Rh on Zr's site in monoclinic ZrO2 in P21/c (charge +1, spin 1, about C1 symmetry, nucleus: Rh with 6 O at 1.82 to 2.14 Å, part of the defect and with the most spin) was studied in r²SCAN on HSE06 geometries (remark: transition-metal guests' couplings missed their lab check; the orbital term is left out, and may be large), where its isotropic hyperfine constant a_iso of rhodium-103 equals 35.5 MHz and its anisotropic ¹⁰³Rh hyperfine constant b (A∥ = a + 2b) equals -9.52 MHz.

Rh on Ti's site in rutile TiO2 in P42/mnm (charge 0, spin 1/2, about C2h symmetry, nucleus: Rh with 6 O at 1.95 to 2.00 Å, part of the defect and with the most spin) was studied in hybrid DFT (HSE06) (remark: transition-metal guests' couplings missed their lab check; the orbital term is left out, and may be large), where its isotropic hyperfine constant a_iso of rhodium-103 equals 39.1 MHz and its anisotropic ¹⁰³Rh hyperfine constant b (A∥ = a + 2b) equals 22.2 MHz.